Simulation summary

With r²SCAN, we obtain for LiGdNiSn (F-43m) a modulus of the Gd atomic spin moment with SO coupling of 7.06 μB.
Calculations on Cr2PtMnO8 (Cmmm) with r²SCAN+U yield a modulus of the Mn atomic spin moment with SO coupling of 2.44 μB, a modulus of the Pt atomic spin moment with SO coupling of 0.15 μB, a modulus of the Cr atomic spin moment with SO coupling of 1.99 μB, a modulus of the O atomic spin moment with SO coupling of 0.10 μB and a net spin moment with SOC of 1.03 μB per formula unit.
With r²SCAN+U+rVV10, we obtain for WK2Br6 (I4/m) a modulus of the W atomic spin moment with SO coupling of 1.36 μB.
With r²SCAN, we obtain for Fe6PdPt (Cmmm) a modulus of the Pd atomic spin moment with SO coupling of 0.43 μB, a modulus of the Pt atomic spin moment with SO coupling of 0.50 μB and a net spin moment with SOC of 18.38 μB per formula unit.
Calculations on Mn2TlCs2Cl7 (I4/mmm) with r²SCAN+U+rVV10 yield a modulus of the Mn atomic spin moment with SO coupling of 4.45 μB.
Calculations on HfPdF6 (R-3) with r²SCAN yield a modulus of the Pd atomic spin moment with SO coupling of 1.46 μB.
Calculations on FeCoIr6 (P4/mmm) with r²SCAN yield a modulus of the Fe atomic spin moment with SO coupling of 3.21 μB and a modulus of the Co atomic spin moment with SO coupling of 2.07 μB.
Calculations on UPt3Rb2S6 (Fmmm) with r²SCAN yield a modulus of the U atomic spin moment with SO coupling of 1.76 μB and a net spin moment with SOC of 1.88 μB per formula unit.
Calculations on Ir4RuCr3 (Pmma) with r²SCAN yield a modulus of the Ru atomic spin moment with SO coupling of 0.87 μB.
Calculations on IrCr5 (Cmmm) with r²SCAN yield a modulus of the Cr atomic spin moment with SO coupling of 2.62 μB, a modulus of the Ir atomic spin moment with SO coupling of 0.16 μB and a net spin moment with SOC of 3.06 μB per formula unit.
Calculations on ordered Ta0.5Nb0.5Co (P21/m) with r²SCAN yield a modulus of the Co atomic spin moment with SO coupling of 0.89 μB.
With r²SCAN, we obtain for NpPaLi2N4 (I-4m2) a modulus of the Np atomic spin moment with SO coupling of 1.72 μB.
Calculations on FePt5Bi (P4/mmm) with r²SCAN yield a modulus of the Fe atomic spin moment with SO coupling of 3.58 μB and a modulus of the Pt atomic spin moment with SO coupling of 0.20 μB.
With r²SCAN+U, we obtain for PuIn2NaBr6 (R3) a modulus of the Pu atomic spin moment with SO coupling of 4.64 μB and a net spin moment with SOC of 4.86 μB per formula unit.
Calculations on GdK3Te2O9 (P63/mmc) with r²SCAN yield a modulus of the Gd atomic spin moment with SO coupling of 6.82 μB and a net spin moment with SOC of 6.97 μB per formula unit.
Calculations on TiNpSr2O6 (C2/m) with r²SCAN+U yield a modulus of the Np atomic spin moment with SO coupling of 2.43 μB.
With r²SCAN, we obtain for Cs4AmF10 (C2/m) a modulus of the Am atomic spin moment with SO coupling of 3.59 μB and a net spin moment with SOC of 2.83 μB per formula unit.
With r²SCAN, we obtain for Pt2PdCo5 (I4/mmm) a modulus of the Co atomic spin moment with SO coupling of 2.11 μB, a modulus of the Pd atomic spin moment with SO coupling of 0.34 μB, a modulus of the Pt atomic spin moment with SO coupling of 0.38 μB and a net spin moment with SOC of 10.96 μB per formula unit.
Calculations on Cm3Re2O10 (C2/m) with r²SCAN yield a magnitude of the Cm spin magnetic moment with spin-orbit coupling of 6.23 μB and a modulus of the Re atomic spin moment with SO coupling of 0.16 μB.
With r²SCAN, we obtain for IrRhY2 (P4/mmm) a modulus of the Ir atomic spin moment with SO coupling of 0.20 μB and a net spin moment with SOC of 0.14 μB per formula unit.
Calculations on UKRb2Cl6 (C2/m) with r²SCAN+U yield a modulus of the U atomic spin moment with SO coupling of 2.61 μB and a net spin moment with SOC of 2.90 μB per formula unit.
Calculations on Os2FeO8 (P-3) with r²SCAN+rVV10 yield a modulus of the Fe atomic spin moment with SO coupling of 3.48 μB, a modulus of the Os atomic spin moment with SO coupling of 0.33 μB and a net spin moment with SOC of 2.04 μB per formula unit.
Calculations on V2Hf (I4/mmm) with r²SCAN yield a modulus of the V atomic spin moment with SO coupling of 1.97 μB.
With r²SCAN, we obtain for IrFeZr4 (I422) a modulus of the Fe atomic spin moment with SO coupling of 1.68 μB.
With r²SCAN, we obtain for Ni14IrGe (Amm2) a modulus of the Ir atomic spin moment with SO coupling of 0.34 μB and a net spin moment with SOC of 9.85 μB per formula unit.
With r²SCAN, we obtain for FeMnTaZr (F-43m) a modulus of the Mn atomic spin moment with SO coupling of 0.21 μB and a modulus of the Fe atomic spin moment with SO coupling of 0.90 μB.
With r²SCAN, we obtain for NpMnBa2S6 (C2/m) a modulus of the Mn atomic spin moment with SO coupling of 3.88 μB, a modulus of the Np atomic spin moment with SO coupling of 2.01 μB and a net spin moment with SOC of 5.90 μB per formula unit.
With r²SCAN, we obtain for NpNa3O4 (Fmmm) a modulus of the Np atomic spin moment with SO coupling of 1.57 μB.
Calculations on Np2BaF8 (C2/m) with r²SCAN yield a modulus of the Np atomic spin moment with SO coupling of 3.36 μB.
With r²SCAN, we obtain for TaFeIrAl (F-43m) a modulus of the Fe atomic spin moment with SO coupling of 1.91 μB.
Calculations on FrZnCmTe3 (Cmcm) with r²SCAN+rVV10 yield a magnitude of the Cm spin magnetic moment with spin-orbit coupling of 6.65 μB.
Calculations on UBi2NaS6 (R3) with r²SCAN+rVV10 yield a modulus of the U atomic spin moment with SO coupling of 1.08 μB and a net spin moment with SOC of 0.93 μB per formula unit.